Simulation summary

CdSnSiGeO7 (space group P1), -1.2% uniaxial strain along [010] by BLYP → calculated band gap 2.36 eV
trigonal AlScN2 (space group P3m1, no. 156) by AM05 → calculated band gap 3.10 eV
rutile HfO2 (space group P4_2/mnm, no. 136), +1% uniaxial deformation along [110] by HSE06@PBE → calculated band gap 5.79 eV; vs experiment: unstrained HfO2 (phase not stated): band gap 5.78 eV
monoclinic Sn4Cu3Au (space group C2, no. 5) by PBE+D3(BJ) → calculated band gap 0.00 eV